Computed values

A C atom (in C3H9HfNO; bonded to 3 H and N) of the adsorbed product of the step (O)2Hf(NEtMe)2* + H2O → (O)2Hf(NEtMe)(OH)* + HNEtMe (earlier: Hf(NEtMe)4 binds at O-H and loses NEtMe as HNEtMe, then the grafted group loses NEtMe as HNEtMe to another O-H) on amorphous SiO$_{2}$ bearing 4.1 OH groups per square nanometer (surface coverage 0.69 nm⁻²) was studied in HSE06 ΔSCF on r2SCAN+rVV10 geometries (remark: not checked against measurements; one small patch, and a learned potential made the glass; the surface is metastable, as it has a lower form; the product may have lower forms), where its E$_{B}$(C 1s) − E$_{B}$(C 1s of C bonded to 3 H and one N in gaseous TEMAH) equals 0.21 eV.